{"compound": "Bi2Zr3", "space_group": "R-3m, #166", "method": "OFR2", "volume [Å3/atom]": 25.3}
{"compound": "Al4GeO8", "space_group": "C2/m, #12", "method": "DD-r2SCANH", "calculated band gap Eg [eV]": 7.97}
{"compound": "Hf2S3TaTe3", "space_group": "P3m1, #156", "method": "r2SCAN+rVV10", "elastic stiffness constant C33 [GPa]": 39.70, "elastic stiffness constant C44 [GPa]": 12.19, "νH": 0.220}
{"compound": "La2NiPtSi2", "space_group": "Pc, #7", "method": "optB88-vdW", "remark": "doubtful: it includes the strain energy of another functional's geometry", "formation energy per atom [eV atom⁻¹]": -0.95}
{"compound": "Ru5Ti", "space_group": "Amm2, #38", "method": "DFT (PBEsol)", "volume [Å3/atom]": 13.6}
{"compound": "NbTaW2Si2", "space_group": "Fmm2", "system": "on the lattice of HfTaW2Si2", "method": "DFT (PBEsol)", "lowest optical-branch frequency at the BZ center (negative for an imaginary mode) [1/cm]": 97.21}
{"compound": "Ge3PtS4Se2Te2", "space_group": "P1, #1", "method": "B3PW91", "remark": "doubtful", "calculated direct band gap [eV]": 1.118}
{"compound": "CdMg6O8Zn", "space_group": "P4/mmm, #123", "method": "hybrid DFT (HSE06)", "formation energy per atom [eV atom⁻¹]": -2.34}
{"compound": "Al4In2P3Sb3", "space_group": "P3m1, #156", "method": "DFT (PBEsol)", "compression modulus [GPa]": 61}
{"compound": "NiAs-type CuSn", "system": "+2.4% isotropic strain within the (10-10) plane", "method": "hybrid DFT (HSE06)", "lowest optical-branch frequency at the BZ center (negative for an imaginary mode) [1/cm]": 94.81}
{"compound": "Ti3Ru2Ga", "space_group": "P4/mmm", "system": "on the lattice of Ti3Fe2Ga", "method": "hybrid DFT (HSE06)", "calculated band gap Eg [eV]": 0.00}
{"compound": "AgPtZn6", "space_group": "P-6m2, #187", "method": "DFT (PBEsol)", "lowest optical-branch frequency at the BZ center (negative for an imaginary mode) [1/cm]": 75.76}
{"compound": "AlLiMoOs", "space_group": "F-43m, #216", "method": "HSE12s", "density of electronic states g(E) within roughly 0.2 eV on either side of the Fermi level [states/eV per atom]": 0.054}
{"compound": "Nb3Ir", "space_group": "Pm-3n", "lab value": "Debye temperature 377 K (A15)", "method": "DFT (PBEsol)", "νH": 0.304, "longitudinal acoustic velocity (polycrystalline average) [km/s]": 5.740, "speed of sound (shear waves, polycrystal) [km/s]": 3.048, "Debye temperature ΘD from the average sound velocity [K]": 397.1}
{"compound": "Ag2GeSeTe2", "space_group": "Cmc2_1, #36", "method": "r2SCAN+D3(BJ)", "formation energy per atom [eV atom⁻¹]": -0.09}
{"compound": "dicobalt nitride", "space_group": "Pnnm, #58", "system": "+1.6% isotropic strain within the (001) plane", "method": "DFT (PBEsol)", "density of electronic states g(E) within roughly 0.2 eV on either side of the Fermi level [states/eV per atom]": 0.879, "strain energy Es [meV atom⁻¹]": 5.474, "average in-plane normal stress (+ tensile, − compressive) [GPa]": 6.075}